We ran r2SCAN with HSE06 band edges on Si vacancy in Ca2TiSnSi2O10 [P-1] (remark: further charges may be stable) and found that its transition level ε(0/-) measured from the VBM is 2.08 eV, its transition level ε(0/-) measured down from the CBM is 2.97 eV, its transition level ε(-/3-) measured from the VBM is 2.61 eV, its transition level ε(-/3-) measured down from the CBM is 2.44 eV, its transition level ε(3-/4-) measured from the VBM is 2.85 eV and its transition level ε(3-/4-) measured down from the CBM is 2.20 eV.